First-principles data

- HfO$_2$ [No. 137], nitrogen substitutional on oxygen, 1-in-16 replacement: DFT-PBEsol net spin moment of the cell 0.999 μB, largest spin moment on one atom 0.425 μB
- stishovite (SiO2) [P42/mnm], neutral Si vacancy, 24-atom cell: DFT-PBEsol (remark: doubtful: the moment doesn't fit the electron count, so bands are partly filled on this k-mesh) net spin moment of the cell 3.4 μB, largest spin moment on one atom 0.438 μB
- MgZnSe$_2$ [No. 156], neutral zinc vacancy, 36-atom supercell at -0.8% (0001) epitaxial strain: DFT-PBEsol (remark: doubtful: the moment doesn't fit the electron count, so bands are partly filled on this k-mesh) net spin moment of the cell 0.746 μB, largest spin moment on one atom 0.098 μB
- Cs$_2$SnBrClI$_4$ [No. 107], neutral chlorine self-interstitial, 36 atoms per supercell: DFT-r2SCAN net spin moment of the cell 0.924 μB, largest spin moment on one atom 0.203 μB
- vacancy-ordered double perovskite Rb$_2$SnCl$_6$, aluminum substitutional on tin, 1-in-4 replacement: DFT-PBE net spin moment of the cell 0.938 μB, largest spin moment on one atom 0.061 μB
- KLaTi$_2$O$_6$ [No. 123], nitrogen substitutional on oxygen (site 2 of 3), 16.7% N substitution: DFT (LDA) net spin moment of the cell 1 μB
- Ga$_5$AlP$_6$ [No. 6], neutral gallium vacancy (site 5 of 5), 24 atoms per supercell: DFT-PBE (remark: doubtful) net spin moment of the cell 0.109 μB, largest spin moment on one atom 0.023 μB
- beta-Ge$_3$N$_4$, carbon substitutional on nitrogen (site 1 of 2), 1-in-24 replacement: DFT-r2SCAN net spin moment of the cell 1 μB, largest spin moment on one atom 0.466 μB
- Ba$_3$BAsO$_3$ [No. 194], neutral boron self-interstitial, 32 atoms per supercell: DFT-PBE (remark: doubtful) net spin moment of the cell 0.120 μB, largest spin moment on one atom 0.016 μB
- ScGaAl$_2$O$_6$ [No. 146], neutral scandium vacancy, 40 atoms per supercell: DFT-PBEsol net spin moment of the cell 3.001 μB, largest spin moment on one atom 0.378 μB
- wurtzite-stannite Cu$_2$CdGeS$_4$, bromine substitutional on sulfur (site 2 of 3), 12.5% Br substitution: DFT-PBE (remark: doubtful: the moment doesn't fit the electron count, so bands are partly filled on this k-mesh) net spin moment of the cell 0.533 μB, largest spin moment on one atom 0.072 μB
- Li$_2$S [No. 71], neutral lithium antisite on the sulfur site, 24-atom supercell at +3.6% (110) epitaxial strain: DFT-PBEsol net spin moment of the cell 1 μB, largest spin moment on one atom 0.044 μB